DFT results

According to PET-MAD-S 1.6 (machine-learned potential), InGa2P2As (I-4m2, tetragonal) has a volume per atom of 23 Å^3/atom.
At the MS2 level, MoAl (Pm-3m, cubic) shows a volume per atom of 15 Å^3/atom.
At the PET-OMat-S (machine-learned potential) level, Ag2CdGeS2Se2 (Fmm2, orthorhombic) shows a volume per atom of 25 Å^3/atom.
According to GGA-PBEsol, K3ClBr2 (P-3m1, trigonal) has a volume per atom of 34 Å^3/atom.